Computed values

HSE06 on r2SCAN geometries predicts that an H atom (of a hydroxyl; nearest O at 0.992 and 1.64 Å; its O has Ga at 1.92 Å (which has 4 O), Zn at 2.04 Å (4 O), Zn at 2.43 Å (5 O)) at interstitial H (charge -1; as a hydroxyl; nearest metals Zn at 2.3 Å, Ga at 2.4 Å, Ga at 2.5 Å, Ga at 2.7 Å and Ga at 2.8 Å) in a-GaZnO (Ga:Zn = 2:1) (remark: such values missed their lab check, which had only other elements; a learned potential made the glass; metals trap two of the electrons; includes a lasting rearrangement of the glass) has a quadrupolar coupling C_Q(²H) of 0.207 MHz and a quadrupole asymmetry parameter η of 0.13.
PBEsol on HSE06 geometries predicts that a Si dangling bond (backed by one Ge, one O and one Si) with added OH (charge 0; 0.2 Å into the amorphous SiO2 from the Si0.5Ge0.5/SiO2 interface at the channel's upper face; nearest its centre are O at 0.5 Å, H at 1.0 Å and Si at 1.3 Å) in a stack of HfO2/SiO2 on Si0.5Ge0.5(001) strained to Si (remark: atoms' shifts narrowly missed their lab check; one small model of the interface; the alloy is an ordered stand-in) has an initial-state contribution to the defect-induced Si 2p binding-energy shift of an atom 1.3 Å from the defect's center of 0.35 eV, an initial-state contribution to the defect-induced O 1s binding-energy shift of an atom 2.4 Å from the defect's center of 0.04 eV, an initial-state contribution to the defect-induced O 1s binding-energy shift of an atom 2.7 Å from the defect's center of -0.05 eV, an initial-state contribution to the defect-induced O 1s binding-energy shift of an atom 2.8 Å from the defect's center of 0.25 eV, an initial-state contribution to the defect-induced Ge 2p binding-energy shift of an atom 2.9 Å from the defect's center of -0.05 eV and an initial-state contribution to the defect-induced Si 2p binding-energy shift of an atom 3.1 Å from the defect's center of -0.09 eV.
r²SCAN gives an In atom (bonded to 5 O; 3.53 Å from the defect) at an O vacancy holding two H (charge +2; as one H on metal and a hydroxyl; the missing O was bonded to 3 Ga; nearest metals Ga at 1.8 Å, Ga at 2.1 Å, Ga at 2.1 Å, Ga at 3.1 Å and Ga at 3.6 Å) in a-InGaO (In:Ga = 1:5) (remark: such values missed their lab check, which had only other elements; a learned potential made the glass; the sign means little, as η is near 1) an indium-115 quadrupolar coupling C_Q of 274 MHz and a quadrupole asymmetry parameter η of 0.93.
harmonic transition-state theory on optB88-vdW//rev-vdW-DF2 gives the reaction CH3CH2OH* → CH3CHOH* + H* on Ru(0001) precovered with 1.3 dmbd per nm² (1.59 nm² cell, dmbd: 2,3-dimethylbutadiene) (remark: the same calculation in rev-vdW-DF2 missed its lab check on clean surfaces' barriers; any barrier to entering the layer is left out) a base-10 logarithm of the reaction probability per incident gas molecule at 300 °C, if not blocked by the layer of -3.6.
rev-vdW-DF2 with spin-orbit coupling gives 4-layer GaSe with stacking sequence AbbA-BccB-CbbC-AccA (registry given bottom first, anions in caps) (remark: not checked against measurements) a VBM energy at 0.11 of the way from Γ to K, with the vacuum level above the slab set to zero of -5.395 eV, a contribution of layer 1 from the bottom to the valence band maximum of 15 %, a contribution of layer 2 from the bottom to the valence band maximum of 35 %, a contribution of layer 3 from the bottom to the valence band maximum of 35 %, a contribution of layer 4 from the bottom to the valence band maximum of 15 % and a zone-center conduction-band minimum (CBM) measured from the upper-surface vacuum level of -4.387 eV.
BEEF-vdW on rescaled rev-vdW-DF2 geometries gives Hf-for-N substitution at one site 4.3 Å below the TiN(100) surface (hafnium relaxes away from the ideal site) (remark: the same calculation in rev-vdW-DF2 missed its lab check on pure metals) a substitutional energy of Hf in place of N (Hf from bulk Hf, N to NH<sub>3</sub> gas − 3/2 H<sub>2</sub>) of 10.87 eV.
r²SCAN gives the recoil ejection of Si from the surface of clean (100) surface of Si<sub>0.5</sub>Ge<sub>0.5</sub> with a p(2×2) arrangement of buckled dimers (outward kick perpendicular to the surface on the Si atom (2 Si-Si plus 1 Si-Ge surface bonds, 0.94 Å below the top atom), 1.22 nm² supercell at 0 K) a mean length of its Si-Si bonds to the surface before the kick of 2.33 angstrom and a r(Si–Ge) of the bond to the substrate prior to the kick of 2.46 angstrom.
ωB97M-V//ωB97X-D3(BJ) predicts that the gas-phase protolysis Ni(CH2CHCH2)Cp + PH3 → Ni(PH2)Cp + CH3CHCH2 (remark: this method missed its lab check on transition metals' reaction enthalpies) has a ΔH<sub>r</sub>(T = 298 K) of 35.8 kJ mol⁻¹, a Gibbs free energy of reaction at 100 °C and 1 bar of 11.1 kJ mol⁻¹, a Gibbs free energy of reaction at 200 °C and 1 bar of 4.7 kJ mol⁻¹, a Gibbs free energy of reaction at 300 °C and 1 bar of -1.6 kJ mol⁻¹ and a Gibbs free energy of reaction at 400 °C and 1 bar of -7.9 kJ mol⁻¹.
r²SCAN predicts that an O atom (bonded to 3 In and 1 Zn; 3.97 Å from the defect) at an O vacancy holding one H (charge -1; as H on metal; the missing O was bonded to 2 In and 1 Zn; nearest metals Zn at 1.9 Å, In at 2.1 Å, In at 2.2 Å, Zn at 2.6 Å and Zn at 2.9 Å) in a-InZnO (In:Zn = 1:3) (remark: not checked against measurements; a learned potential made the glass; it may ionize in a larger cell; metals trap two of the electrons, and in HSE06 such forms are almost never as stable as charge +1; without the cell's charged background, about 0.2 eV higher per unit of positive charge; with the core hole its sign may differ) has an initial-state O 1s core-level shift (CLS) from the mean O binding energy in the defect-free film of -0.13 eV and an initial-state O 1s core-level shift (CLS) from the same atom's binding energy in the pristine structure of -0.03 eV.
r2SCAN on r2SCAN+rVV10 geometries predicts that the adsorbed product of the step Cr(CO)6 → Cr(CO)5* + CO on hydroxylated α-Al<sub>2</sub>O<sub>3</sub>(0001) slab carrying 15.3 bridging OH groups per square nanometer of surface (adsorbed at a surface density of 0.73 × 10¹⁴ per cm²) (remark: the product may have lower forms) has a vacuum level with the adsorbate relative to that of the adsorbate-free surface of 1.10 eV.
GGA-PBEsol predicts that Pca2₁ Hf<sub>0.5</sub>Zr<sub>0.5</sub>O<sub>2</sub> with 6.25% Sc on cation sites and 3.12% Cl on anion sites (at zero stress, single quasirandom Hf<sub>15</sub>Zr<sub>15</sub>Sc<sub>2</sub>O<sub>62</sub>Cl<sub>2</sub> supercell without domain walls, tensor axes: 1 long axis, 3 along P (P = 0 in fluorite)) (remark: not checked against measurements) has a stiffness matrix element C11 of 359 GPa, a stiffness matrix element C22 of 361 GPa, a stiffness matrix element C33 of 346 GPa, a stiffness matrix element C23 of 117 GPa, a stiffness matrix element C13 of 101 GPa and a stiffness matrix element C12 of 141 GPa.
r2SCAN on r2SCAN+rVV10 geometries predicts that one N2 molecule in amorphous phase of GeS<sub>2</sub> (at the minimum-energy site of one simulation cell, centre 3.03 Å from the closest atom of the guest-free glass, closest contact N···S = 3.17 Å) (remark: not checked against measurements; a learned potential made the glass) has a gas insertion energy E<sub>ins</sub> (w.r.t. the free gas, negative for binding) of 0.13 eV.
ωB97X-D3(BJ) gives the entrance-channel complex of the protolysis Ga(CH<sub>3</sub>)<sub>3</sub>(g) + CH<sub>3</sub>C(O)OH(g) → Ga(CH<sub>3</sub>C(O)O)(CH<sub>3</sub>)<sub>2</sub>(g) + CH<sub>4</sub>(g) (total electron spin 0) a length of the Ga–C bond that is cleaved in the reaction of 2.02 angstrom, a Ga-C Mayer bond order (bond broken by the reaction) of 0.91, a length of the H–O bond that is cleaved in the reaction of 0.98 angstrom, a H-O Mayer bond order (bond broken by the reaction) of 0.90, a Ga-O internuclear distance for the bond formed in going from reactants to products of 2.17 angstrom and a MBO of the Ga–O bond that forms in the reaction of 0.30.
HISS gives a regular Si-O bond near the interface of SiO<sub>2</sub> on the polar faces of Al<sub>0.25</sub>Ga<sub>0.75</sub>N (1.6 Å into the amorphous SiO2 from interface 1, the metal face, (0001), of Al0.25Ga0.75N against SiO2, total charge 0, reaction: Si-O + HF → Si-F + H-O) (remark: one path at one site in one model; may include a change elsewhere in the stack; not checked against measurements) an initial-state energy relative to the isolated neutral site and gas-phase HF of -0.61 eV, an E<sub>TS</sub> relative to neutral site + HF(g) of 1.04 eV and a final-state energy relative to the isolated neutral site and gas-phase HF of -1.94 eV.
harmonic transition-state theory on rev-vdW-DF2 predicts that the reaction CH3OH* → CH3O* + H* on Mo(321) precovered with 2.4 (Cp) per nm² (1.67 nm² cell) (remark: this method missed its lab check on clean surfaces' barriers; the layer has a lower arrangement that the search missed) has a base-10 logarithm of the forward reaction rate constant in s⁻¹ at 200 °C of 12.0, a base-10 logarithm of the forward reaction rate constant in s⁻¹ at 300 °C of 12.2, a base-10 logarithm of the forward reaction rate constant in s⁻¹ at 400 °C of 12.3 and a log10 of the reverse reaction rate per site in s⁻¹ at unit coverages and 300 °C of -2.7.
HSE gives N_O near the SiO<sub>2</sub>/GaN polar-face interfaces (1.2 Å into amorphous SiO<sub>2</sub> from interface 2 (N face, (000-1), of GaN), site bonded to 2 Si) (remark: one site in one model; one charge is only metastable; includes a wider rearrangement of the stack; not converged with the cell's size; this method missed its lab check; includes rebonding) a trap energy E<sub>T</sub> − E<sub>v</sub> in GaN band-edge reference, vertical transition +3 → +2 of 0.79 eV, a Franck-Condon relaxation energy in charge state +2 after the vertical transition from +3 of 1.46 eV and a mass-weighted structural difference between the equilibrium geometries in charge states +3 and +2 of 3.2 amu^½ Å.
HSE06 on r2SCAN geometries predicts that an extra Ni atom in amorphous Al3O3N (charge 0, mean over cells' lowest sites) (remark: not checked against measurements; a learned potential made the glass) has a dissolution energy with respect to a free Ni atom of -1.60 eV.
transition-state theory on r2SCAN+rVV10 predicts that the reaction PH2C(CH3)3(g) → PHC(CH3)3* + H* (dissociative adsorption; PHC(CH3)3 goes to the Al atom and H to the As atom) at two bonded surface atoms (bare Al and bare As) on bare AlAs (110) surface (in-plane supercell area of 1.36 nm²) (remark: this method missed its lab check on barriers) has a common logarithm of the rate coefficient in s⁻¹ for reaction from the adsorbed state at T = 400 °C of 2.7, a common logarithm of the rate coefficient in s⁻¹ for reaction from the adsorbed state at T = 550 °C of 4.6 and a common logarithm of the rate coefficient in s⁻¹ for reaction from the adsorbed state at T = 700 °C of 5.9.
transition-state theory with Eckart tunneling on ωB97M-V//ωB97X-D3(BJ) gives the gas-phase ligand exchange PtF6 + SiH3N(CH3)2 → Pt(N(CH3)2)F5 + SiH3F (remark: not checked against measurements; in ωB97M-V at 300 °C it's limited by collisions, so only an upper bound; one step's saddle wasn't found in DFT; needs a change of spin, so may be far slower; overstated, as the saddle lies below the reactants; a path in another spin may be far faster; strong spin-orbit coupling is left out) a decadic logarithm of the infinite-pressure rate coefficient in cm³ s⁻¹ molecule⁻¹ for the triplet route at 100 °C of -9.5, a decadic logarithm of the infinite-pressure rate coefficient in cm³ s⁻¹ molecule⁻¹ for the triplet route at 200 °C of -9.5, a decadic logarithm of the infinite-pressure rate coefficient in cm³ s⁻¹ molecule⁻¹ for the triplet route at 300 °C of -9.5 and a decadic logarithm of the infinite-pressure rate coefficient in cm³ s⁻¹ molecule⁻¹ for the triplet route at 400 °C of -9.4.
HSE06-D3(BJ)//r2SCAN+rVV10 gives the reaction PCl3(g) → PCl2* + Cl* (dissociative adsorption) at the two atoms of one dimer (bare Si and bare Si) on otherwise saturated H/Si(001)-(2×1) surface (in-plane supercell area of 2.36 nm²) (remark: its k-points omit Γ, so the gap may be too wide) a computed E<sub>LUMO</sub> − E<sub>HOMO</sub> of the thin slab before the step (surface states counted) of 1.56 eV, a vacuum-aligned highest occupied eigenvalue of the initial slab of -5.34 eV and a pre-reaction slab LUMO (vs. vacuum) of -3.78 eV.
r²SCAN gives the Si-Ca pair (Si<sub>Al</sub>–Ca<sub>La</sub>) in rhombohedral perovskite LAO (q = 0) a QTAIM charge of a single O atom 1.5 Å away from the defect centre of -1.58 e, a QTAIM charge of a single O atom 1.6 Å away from the defect centre of -1.57 e, a QTAIM charge of a single O atom 1.8 Å away from the defect centre of -1.57 e, an average partial charge from Bader analysis of 2 oxygen atoms 3.0 Å away from the defect center of -1.57 e, an average partial charge from Bader analysis of 3 oxygen atoms 3.1 Å away from the defect center of -1.57 e and an average partial charge from Bader analysis of 3 oxygen atoms 3.2 Å away from the defect center of -1.57 e.
rev-vdW-DF2 gives the elementary step AlH(CH<sub>3</sub>)<sub>2</sub>* + NiCl<sub>2</sub>* → AlH(CH<sub>3</sub>)<sub>2</sub>Cl* + NiCl* on Al-terminated Ni<sub>2</sub>Al<sub>3</sub>(10-11) (remark: this method puts whole depositions too far uphill) a reaction energy for separately adsorbed reactants and products of -0.09 eV.
rev-vdW-DF2 gives Al(CH<sub>3</sub>)Cl<sub>2</sub> on the Al/Ru-terminated (110) surface of RuAl a ΔZPE_ads of 0.01 eV, a net charge of the adsorbed species by Bader analysis of -0.11 e, a work function change upon adsorption at one adsorbate per 1.01 nm² of 0.13 eV and a wavenumber of the stiffest harmonic adsorbate mode of 3002 cm⁻¹.
PBEsol ΔSCF on r2SCAN geometries predicts that the Ti-Li pair (Ti<sub>Ga</sub>–Li<sub>Ga</sub>) in β-gallium(III) oxide (space group C2/m) (charge -1, on the Ga site with 6 O at 1.94 to 2.07 Å, atom: O with 1 Ti at 1.79 Å, 1 Ga at 1.84 Å and 1 Li at 2.21 Å, 1.8 Å from the defect) (remark: such values missed their lab check) has a ΔE<sub>B</sub>(O 1s) relative to the same site in the perfect lattice of -0.45 eV and an O 1s core-level binding energy shift relative to the average over O sites in the perfect crystal of -0.67 eV.
RPBE on rescaled r2SCAN geometries gives S trapped at a vacancy of Si in trimolybdenum silicide (space group Pm-3n) (S coordinated by 12 Mo) (remark: not checked against measurements) an E<sub>b</sub> of interstitial S to the vacancy (no ZPE, E<sub>b</sub> > 0 for attraction) of 6.29 eV and an energy released when the vacancy captures an interstitial S atom (positive if exothermic, with r²SCAN zero-point correction) of 6.33 eV.
r2SCAN ΔSCF on r2SCAN+rVV10 geometries predicts that a C atom (bonded to 3 H and In; one of 2 alike) of intact adsorbed InMe2Cl on (101) face of alpha-cristobalite SiO<sub>2</sub> carrying 4.9 hydroxyls per square nanometre as single silanols (adsorbed at a surface density of 0.61 × 10¹⁴ per cm²) (remark: not checked against measurements) has a core-level C 1s binding-energy shift (relative to C bonded to 3 H and In in gaseous InMe2Cl) of -0.72 eV, an initial-state part of the C 1s shift (relative to C bonded to 3 H and In in gaseous InMe2Cl) of -0.17 eV and a final-state (screening) part of the C 1s shift (relative to C bonded to 3 H and In in gaseous InMe2Cl) of -0.55 eV.
r²SCAN predicts that a Ga atom (bonded to 4 O; to 6 O without the defect; 2.53 Å from the defect) at interstitial H (charge -1; as a hydroxyl; nearest metals Ga at 2.5 Å, Ga at 2.5 Å, Ga at 2.5 Å, Zn at 2.6 Å and Ga at 3.2 Å) in a-GaZnO (Ga:Zn = 5:1) (remark: such values missed their lab check; a learned potential made the glass; metals trap two of the electrons) has a ⁷¹Ga C_Q of 24.6 MHz and a quadrupole asymmetry parameter η of 0.84.
optB86b-vdW gives a bilayer of α-In2Se3-type In2Te3 (fourfold side down) on α-In2Se3-type In2Te3 (fourfold side up) in AcBbA BaAcB stacking (registry given bottom first, anions in caps) (remark: not checked against measurements) an E<sub>VBM</sub> − E<sub>vac</sub> (top side) of -5.593 eV and a conduction-band minimum (CBM) measured from the upper-surface vacuum level of -5.193 eV.
r2SCAN+rVV10//rev-vdW-DF2 predicts that the dissociation of adsorbed SiH<sub>2</sub>I<sub>2</sub> into adsorbed SiH<sub>2</sub>I and adsorbed I on the Si-terminated (10-12) surface of NbSi<sub>2</sub> precovered with 5.2 I per nm² (in-plane cell area 1.53 nm²) (remark: not checked against measurements; the surface itself rearranges; an adsorbed state may be short-lived) has a reaction energy for separately adsorbed reactants and products of -0.81 eV.
rev-vdW-DF2 predicts that CHCNH on the Al/Cu-terminated (101) facet of the θ phase of CuAl<sub>2</sub> has a net charge of the adsorbed species by Bader analysis of -2.41 e, a work function change upon adsorption at one adsorbate per 1.41 nm² of -0.33 eV and a wavenumber of the stiffest harmonic adsorbate mode of 3322 cm⁻¹.
PBEsol ΔSCF on r2SCAN+rVV10 geometries gives a Zr atom (in C4H13N2OZr; bonded to O and 2 N, and to 2 O of the surface) of the adsorbed product of the step O-Zr(NMe2)3* + H2O → O-Zr(NMe2)2(OH)* + HNMe2 (earlier: Zr(NMe2)4 binds at O-H and loses NMe2 as HNMe2) on amorphous InGaZnO<sub>4</sub> surface with OH at an areal density of 6.9 nm⁻² (adsorbed at a surface density of 0.86 × 10¹⁴ per cm²) (remark: not checked against measurements; one small patch, and a learned potential made the glass; the surface is metastable, as it has a lower form; the product may have lower forms; less sure for a transition metal in a compound) a ΔE<sub>B</sub>(Zr 3d5/2) vs. Zr bonded to 4 N in the free Zr(NMe2)4 molecule of 0.62 eV.
r2SCAN ΔSCF on r2SCAN+rVV10 geometries gives a surface O atom (bonded to H and Zr; accepting an H bond from O; 0.3 Å above the adsorbate-free surface's top heavy atom) beside intact adsorbed CO2 on hydroxylated monoclinic ZrO2(-111), with 4.5 bridging OH per nm² (coverage 0.75 per nm²) (remark: its lab check passed, but had no case like this; a bond of the surface opens) a binding energy E<sub>b</sub> of the oxygen 1s level with respect to the vacuum level of the surface without adsorbates (calibrated to one measured line) of 535.54 eV, an O 1s binding energy shift relative to the substrate peak of 0.88 eV, an O 1s initial-state shift vs. the substrate line of -0.23 eV and a final-state component of the O 1s CLS (referenced to the substrate line) of 1.11 eV.